Simulation summary

When VCrAlC [P-3m1] is calculated with DFT-r2SCAN, the bulk modulus is 162 GPa. In experiments on VCrAlC (MAX 211, P63/mmc), the bulk modulus is 219 GPa (anvil cell compression). We ran DFT-r2SCAN on the (101) surface of Be2SnSiP4 [I-4] (remark: may be polar) and found that its surface energy is 1.2 J/m2.